DFT results

Compound; Space group; Case; Functional; Remark; Result
VSi2; P3212; Pb substituting for V, 1 in 9; HSE06 hybrid DFT; -; density of states N(E) averaged over approximately E_F ± 0.4 eV 0.313 states/eV per atom
Nb2Mo3(110) surface; #123; film 4.5 angstroms in thickness; r2SCAN meta-GGA; -; surface energy per unit area 2.8 J/m^2
NiRe2O8; #164; 2D sheet, 1-layer-thick film; rVV10; doubtful; m_e* 4.32 mₑ
WIrRh; #11; -; HSE06 hybrid DFT; -; calculated band gap 0.0 eV